Simulation summary

Task: estimate the r²SCAN+rVV10 result for the band of the antisymmetric Si-O stretch of O bonded to C and Si (mixed with the O-C stretch of CH3 bonded to O; one mode per cell) at the reacting site after the step O-H* + SiPh(OMe)3 → O-SiPh(OMe)2* + MeOH on a-SiO₂ (4.1 OH/nm²) (1.5 nm² per periodic cell) (remark: one small patch, and a learned potential made the glass; the product may have lower forms).
Answer: mean bond length ⟨r⟩ of the stretching bonds 1.630 Å, longitudinal Cartesian force constant between the bonded atoms 25.6 eV/Å² and proportion of the band due to the named motion 64 %